α-cristobalite SiO2(101) with 4.9 single silanols per nm², band of the Ge-O stretch of OH bonded to Ge (mixed with the motion of the slab's own bonds; the lower in wavenumber of 2 such; one mode per cell) at the reacting site after the step Ge-O-H* + Hf(NMe2)4 → Ge-O-Hf(NMe2)3* + HNMe2 (earlier: GeCl4 binds at O-H and loses Cl as HCl, then H2O replaces the grafted group's Cl with OH, releasing HCl (three times)), 1.6 nm² cell by r2SCAN+rVV10 (remark: not checked against measurements; the product may have lower forms; less sure, as it couples to atoms that were held) → out-of-plane IR intensity per cell 1.1 km/mol